Simulation summary

When ordered Ga0.5Al1.5BAs3 (P31m) is calculated with PBE+D3(BJ) (remark: doubtful: it includes the strain energy of another functional's geometry), the mixing enthalpy with respect to P3m1 GaAlAs2 and P3m1 BAlAs2 is -29.22 meV atom⁻¹.